Calculated properties

r²SCAN run on Al2Sr2Si3 in No. 12, (100) slab finished: specific surface energy = 0.73 J/m²
r²SCAN run on Ti2P in No. 62, (001) slab finished: specific surface energy = 2.09 J/m²